First-principles data

r²SCAN on HSE06 geometries gives a B dopant on a Si site paired with a P dopant on a Si site (B_Si–P_Si) in low quartz (SiO2) (charge -1, spin 1/2, about C1 symmetry, nucleus: P with 4 O at 1.60 to 1.75 Å, part of the defect and with the most spin) (remark: this charge is never the stable one; the isotropic part lacks core polarization) an A_iso(³¹P) of 3085 MHz and a ³¹P anisotropic hyperfine coupling constant b (A∥ = a + 2b) of 128 MHz.
hybrid DFT (HSE06) gives a vacant In site (Va_In) in InP (charge 0, spin 1/2, about Cs symmetry, nucleus: P with 4 In at 2.55 to 2.59 Å, 2.59 Å from the atom with the most spin) (remark: a lower, rearranged state exists; the state is in doubt; the isotropic part lacks core polarization) an A_iso(³¹P) of 156 MHz and a ³¹P anisotropic hyperfine coupling constant b (A∥ = a + 2b) of 17.7 MHz.
hybrid DFT (HSE06) gives a gallium–phosphorus divacancy (Va_Ga–Va_P) in GaP (charge -3, spin 1/2, about Cs symmetry, nucleus: P with 4 Ga at 2.35 to 2.41 Å, 2.41 Å from the atom with the most spin) (remark: the isotropic part lacks core polarization) an A_iso(³¹P) of 150 MHz and a ³¹P anisotropic hyperfine coupling constant b (A∥ = a + 2b) of 14.5 MHz.